DFT results

At the r2SCAN level, MgWRu₂ (P4/mmm) shows a formation energy from the elements of -0.13 eV/atom.
According to r2SCAN, Gd₂Co₃Ga₉ (Cmcm) has a formation energy from the elements of -0.44 eV/atom.
At the r2SCAN+rVV10 level, Ac6MnSi2S14 (P3) shows a formation energy from the elements of -2.05 eV/atom.
At the r2SCAN level, Y₂MnAuC (P4/mmm) shows a formation energy from the elements of -0.62 eV/atom.
At the r2SCAN level, Ni2SeS (I-42d) shows a formation energy from the elements of -0.33 eV/atom.
At the r2SCAN level, VFePt₆ (P4/mmm) shows a formation energy from the elements of -0.42 eV/atom.
According to r2SCAN+rVV10, BaInSb (P3m1) has a formation energy from the elements of -0.85 eV/atom.
At the r2SCAN level, SrPdGa2 (R-3m) shows a formation energy from the elements of -0.62 eV/atom.